Computed values

We ran derived from r2SCAN and from diffusion Monte Carlo on cohesion (with LDA's fixed nodes) on MgB4 (space group Pnma) and found that its cohesive energy per volume by diffusion Monte Carlo is 0.592 eV/Å³.